1. Mn2Te3 (P63/mcm, No. 193): r2SCAN Mn-site μ_spin magnitude (incl. SOC) 4.13 Bohr magnetons, net spin moment with SOC 8.06 μB per formula unit
2. KPuF4 (P4/mmm, No. 123): r2SCAN+U Pu-site μ_spin magnitude (incl. SOC) 4.32 Bohr magnetons
3. GdTa3O9 (Pnma, No. 62): r2SCAN Gd-site μ_spin magnitude (incl. SOC) 6.87 Bohr magnetons
4. Ta7Cr (R-3m): r2SCAN Cr-site μ_spin magnitude (incl. SOC) 2.66 Bohr magnetons